{"compound": "TiMnIrCu", "space_group": "P42/mmc", "method": "PBEsol+SOC", "D(E) averaged from about 0.2 eV below to about 0.2 eV above EF [states/eV per atom]": 0.585, "largest atomic spin magnetic moment [μ_B]": 2.959, "max. abs. orbital moment on a single atom [μ_B]": 0.044}
{"compound": "Mo2WTaC4", "space_group": "P3m1", "system": "at 1.5 GPa", "method": "DFT-r2SCAN", "D(E) averaged from about 0.2 eV below to about 0.2 eV above EF [states/eV per atom]": 0.325}
{"compound": "bcc tungsten", "method": "DFT-PBEsol", "D(E) averaged from about 0.2 eV below to about 0.2 eV above EF [states/eV per atom]": 0.471, "average Fermi velocity [10⁵ m/s]": 8.246}
{"compound": "ZnPtY2", "space_group": "P4/mmm", "system": "on the lattice of Y2NiZn", "method": "DFT-r2SCAN", "D(E) averaged from about 0.2 eV below to about 0.2 eV above EF [states/eV per atom]": 0.526, "average Fermi velocity [10⁵ m/s]": 4.938, "modulus of rigidity (Hill average) [GPa]": 45.15, "Young's modulus E in the Hill approximation [GPa]": 118.3, "elastic stiffness constant C11 [GPa]": 163.7, "elastic stiffness constant C12 [GPa]": 84.08}
{"compound": "CaIn2Pb", "space_group": "P4/mmm", "method": "HLE17", "D(E) averaged from about 0.2 eV below to about 0.2 eV above EF [states/eV per atom]": 0.475, "average Fermi velocity [10⁵ m/s]": 7.296}
{"compound": "MoMg6", "space_group": "Fm-3m", "method": "AM05", "D(E) averaged from about 0.2 eV below to about 0.2 eV above EF [states/eV per atom]": 0.899}
{"compound": "SnInNi2", "space_group": "Ama2", "system": "at 4 GPa", "method": "MS0", "D(E) averaged from about 0.2 eV below to about 0.2 eV above EF [states/eV per atom]": 0.463}
{"compound": "Ni2ZnLu2", "space_group": "Immm", "method": "BLYP", "D(E) averaged from about 0.2 eV below to about 0.2 eV above EF [states/eV per atom]": 0.608}
{"compound": "GaIn2La3", "space_group": "P-3m1", "system": "+1.6% biaxial strain in the (11-20) plane", "method": "HISS+SOC", "D(E) averaged from about 0.2 eV below to about 0.2 eV above EF [states/eV per atom]": 0.348}
{"compound": "TaPtF6", "space_group": "C2/m", "method": "rev-vdW-DF2", "D(E) averaged from about 0.2 eV below to about 0.2 eV above EF [states/eV per atom]": 0.498}
{"compound": "Ba2Au4Zn3Ga", "space_group": "P-4m2", "system": "+4.5% biaxial strain in the (001) plane", "method": "DFT-r2SCAN", "D(E) averaged from about 0.2 eV below to about 0.2 eV above EF [states/eV per atom]": 0.347, "⟨σ∥⟩ (tension positive) [GPa]": 3.129}
{"compound": "chromium(III) fluoride", "space_group": "Pm-3m", "method": "DFT-r2SCAN", "D(E) averaged from about 0.2 eV below to about 0.2 eV above EF [states/eV per atom]": 0.518, "average Fermi velocity [10⁵ m/s]": 2.311, "spin polarization near the Fermi level [%]": 99.70, "largest atomic spin magnetic moment [μ_B]": 3.070, "expt.": "CrF3 (rhombohedral VF3 type, R-3c): ordered moment 3 μB (for Cr, neutron diffraction)"}
{"compound": "Zn4Ru2Y3", "space_group": "C2/m", "method": "DFT-PBEsol", "D(E) averaged from about 0.2 eV below to about 0.2 eV above EF [states/eV per atom]": 0.550}
{"compound": "TiWInC", "space_group": "P63mc", "method": "DFT-HSE06", "D(E) averaged from about 0.2 eV below to about 0.2 eV above EF [states/eV per atom]": 0.311, "modulus of rigidity (Hill average) [GPa]": 117.5, "Young's modulus E in the Hill approximation [GPa]": 288.7, "elastic stiffness constant C11 [GPa]": 339.5, "elastic stiffness constant C12 [GPa]": 84.74, "elastic stiffness constant C13 [GPa]": 109.5}
{"compound": "Nb3TiC2N2", "space_group": "P3m1", "method": "DFT-PBEsol", "D(E) averaged from about 0.2 eV below to about 0.2 eV above EF [states/eV per atom]": 0.394}
{"compound": "Nb5Ir4Pd", "space_group": "P4/mmm", "system": "-1% uniaxial strain along [001]", "method": "DFT-PBEsol", "D(E) averaged from about 0.2 eV below to about 0.2 eV above EF [states/eV per atom]": 0.803, "total energy per atom referenced to zero strain [meV/atom]": 1.778, "uniaxial stress (tension positive) [GPa]": -3.322}